Calculated properties

[PBEsol] cubic FeIr3 (space group Pm-3m, cubic): calculated energy gap = 0.00 eV
[LDA] tetragonal SrCaB4C4 (space group I422, tetragonal): calculated energy gap = 0.37 eV
[r2SCAN] orthorhombic Rh5Sn3 (space group Cmmm, orthorhombic), (001) in-plane biaxial strain of -3.6%: calculated energy gap = 0.00 eV
[r2SCAN] Pd5PbGe (space group P4/mmm): calculated energy gap = 0.00 eV
[HSE06] hexagonal Hf2InP (space group P63/mmc, hexagonal): calculated energy gap = 0.00 eV
[HSE06] orthorhombic ordered Sn0.25Ge0.125Si0.625 (space group Imm2, orthorhombic): calculated energy gap = 0.49 eV
[PBEsol0] Hf2Zr2SSe7 (space group P3m1), +1.5% biaxial strain in the (0001) plane: calculated energy gap = 1.73 eV
[DD-PBE0] cubic Li6PO5I (space group F-43m, cubic): calculated energy gap = 8.21 eV